| Compound | System | Method | Remark | Result |
|---|---|---|---|---|
| amorphous HfO2 with 6.7 OH per nm², carrying the product of O-H* + Ru(PhEt)(Et-chd) → O-Ru(PhEt)(Et-chd·H)* | reaction Ru(PhEt)(Et-chd·H)* + H2 → RuH(PhEt)* + Et-chd·H2, 1.19 nm² cell | rev-vdW-DF2//r²SCAN+rVV10 | not checked against measurements; a lower path may exist; one patch of a glass that a learned potential made; the precursor's own reaction is doubtful; the saddle may be that of another motion | energy barrier with respect to the adsorbed state 1.12 eV; ΔETS (vs. separated reactants) 0.97 eV |
| bare TiN(100) | reaction [C4H7O2]* + MoO2Cl2 → Cl* + [C4H7O2]MoO2Cl* at a full inhibitor layer of butanoic acid (bound by nPrCOOH → C4H7O2* + ½ H2; 5.6 per nm²), 1.78 nm² cell | r²SCAN+rVV10 | not checked against measurements; from a constrained structure, not a true saddle; the adsorbed precursor is ionized, so this holds only at about one per cell; the constraint may raise the top | energy barrier with respect to the adsorbed state 1.76 eV |